Calculated properties

Compound	Theory	Remark	Γ_hop per path in the second easiest direction at 25 °C [s⁻¹]	Γ_hop per path in the second easiest direction at 100 °C [s⁻¹]	Γ_hop per path in the second easiest direction at 250 °C [s⁻¹]	Γ_hop per path in the second easiest direction at 400 °C [s⁻¹]
single Cr_ad on clean NiSi(010) (standard Pnma setting, b shorter than a and c)	transition-state theory on rev-vdW-DF2 with r²SCAN+rVV10's prefactor	the same calculation in r2SCAN+rVV10 missed its lab check on barriers; the adatom is metastable, as it's lower once it enters or rearranges the surface; the thin slab distorts; the surface is metastable, as it has a lower form	5.1e-13	5.9e-08	0.035	55
single Ni atom adsorbed on Cu(110) at a biaxial strain of −3%	transition-state theory on RPBE with r²SCAN+rVV10's prefactor	not checked against measurements	5.5e-12	3.7e-07	0.12	130
F monomer on bare GaAs(110)	transition-state theory on HSE06//r²SCAN+rVV10 with r²SCAN+rVV10's prefactor	the same calculation in r2SCAN+rVV10 missed its lab check on barriers	2.8e-14	5.8e-09	0.0068	16
lone Au ad-atom on Rh(110)	transition-state theory on PBEsol	the same calculation in r2SCAN+rVV10 missed its lab check on barriers	4.9e-08	0.00044	14	4500